Calculated properties

1. manganese sulfide (MnS) (R-3m), +1.6% (0001) biaxial strain: DFT (PBE) largest spin moment on one atom 4.104 μB [experiment: unstrained MnS (α, Fm-3m): ordered moment 5 μB (for Mn, 4.2 K)]
2. YV2SbO6 (R3): r2SCAN meta-GGA net moment 0.00 μB per atom
3. Na2ClI (R-3m): r²SCAN+D4 computed smallest direct gap 4.013 eV
4. InGa3P4 (R3m), -3% (0001) biaxial strain: MS2 computed smallest direct gap 1.575 eV